CuGaGeS4 (space group I-4); DFT-HSE06; calculated minimum direct energy gap 2.83 eV
Sn2Te3 (space group R-3m); rev-vdW-DF2; ρ_calc 6.50 g/cc; energy relative to competing phases 33 meV per atom; density of states at the Fermi energy 0.50 per eV per atom